First-principles data

Formula	Space group	Method	Remark	Result
F6KLiZr	P312, No. 149	DFT-PBEsol	doubtful	direction-averaged hole mass m_h (harmonic mean) 7.491 m₀
Ba4BiBrSTe	I-4m2, No. 119	DFT (r2SCAN)	-	direction-averaged hole mass m_h (harmonic mean) 0.390 m₀
ordered Cu2FeSi0.5Ge0.5S4	Pm, No. 6	r2SCAN+rVV10	doubtful	direction-averaged hole mass m_h (harmonic mean) 1.518 m₀
HfN2Zn	I-42d, No. 122	DFT-PBEsol	doubtful	direction-averaged hole mass m_h (harmonic mean) 1.374 m₀
Mg2Si2PAs3	C2	r2SCAN+rVV10	-	direction-averaged hole mass m_h (harmonic mean) 0.289 m₀
AlBPSb	P3m1, No. 156	TASK	-	direction-averaged hole mass m_h (harmonic mean) 0.248 m₀
Rb4SeTe	R-3m	DFT-PBEsol	doubtful	direction-averaged hole mass m_h (harmonic mean) 2.345 m₀
Li4Sb2Sr	R-3m, No. 166	DFT-PBEsol	-	direction-averaged hole mass m_h (harmonic mean) 0.288 m₀; Hill shear modulus 26.92 GPa; E_Hill 63.17 GPa; elastic tensor component C11 80.06 GPa; elastic tensor component C12 13.24 GPa
LaHf2NbO8	I-4	DFT (r2SCAN)	doubtful	direction-averaged hole mass m_h (harmonic mean) 2.231 m₀
AlPSSi	P3m1, No. 156	GAM	-	direction-averaged hole mass m_h (harmonic mean) 0.587 m₀
LiMg3O4Rb	Cm, No. 8	DFT (r2SCAN)	doubtful	direction-averaged hole mass m_h (harmonic mean) 1.974 m₀
AgI5Li4	R3m, No. 160	DFT-PBEsol	-	direction-averaged hole mass m_h (harmonic mean) 0.663 m₀; Hill shear modulus 4.97 GPa; E_Hill 13.67 GPa; elastic tensor component C11 26.76 GPa; elastic tensor component C12 15.42 GPa
SrBaSi	P42/mmc	HLE17	-	direction-averaged hole mass m_h (harmonic mean) 0.716 m₀
ordered Al0.5In0.5NbO4	P2, No. 3	HISS	-	direction-averaged hole mass m_h (harmonic mean) 1.793 m₀; Hill shear modulus 85.60 GPa; E_Hill 227.6 GPa; highest Γ-point phonon frequency of the simulation cell 867.3 cm⁻¹; alloy formation enthalpy from the P2/c parent compounds InNbO4 and AlNbO4 32.12 meV per atom; VRH Poisson's ratio 0.329
HfSe12Sn5	C2, No. 5	DFT (LDA)	-	direction-averaged hole mass m_h (harmonic mean) 1.425 m₀
Na2SrI4	C2/m	DFT (r2SCAN)	-	direction-averaged hole mass m_h (harmonic mean) 1.965 m₀
LuNbO8Si2	I-4, No. 82	SCAN+rVV10	-	direction-averaged hole mass m_h (harmonic mean) 1.581 m₀
ordered ZnGe0.5Si0.5SbAs	C2, No. 5	mBEEF	-	direction-averaged hole mass m_h (harmonic mean) 0.107 m₀; alloy formation enthalpy from the I-4 parent compounds Zn2GeSiAs4 and Zn2GeSiSb4 32.01 meV per atom
Cd4HgSe2Te3	R3m	EV93	-	direction-averaged hole mass m_h (harmonic mean) 0.183 m₀
AsBaO6Sb	P312, No. 149	TM	doubtful	direction-averaged hole mass m_h (harmonic mean) 3.325 m₀
MgZn5O6	P31m	DFT-PBEsol	-	direction-averaged hole mass m_h (harmonic mean) 0.589 m₀; Hill shear modulus 40.61 GPa; E_Hill 111.2 GPa; highest Γ-point phonon frequency of the simulation cell 538.4 cm⁻¹; alloy formation enthalpy from the P63mc parent compounds ZnO and MgO -4.112 meV per atom; VRH Poisson's ratio 0.368
O9Si4Sn	C2, No. 5	DFT-PBEsol	-	direction-averaged hole mass m_h (harmonic mean) 2.830 m₀; Hill shear modulus 65.24 GPa; E_Hill 166.8 GPa; VRH Poisson's ratio 0.278; longitudinal sound velocity v_l (polycrystalline) 7.284 km/s
H6Rb2Si	Fm-3m, No. 225	OFR2	-	direction-averaged hole mass m_h (harmonic mean) 1.425 m₀
C2SiTi	R3m, No. 160	DFT-PBEsol	-	direction-averaged hole mass m_h (harmonic mean) 1.357 m₀; Hill shear modulus 63.87 GPa; E_Hill 172.3 GPa; elastic tensor component C11 349.8 GPa; elastic tensor component C12 113.7 GPa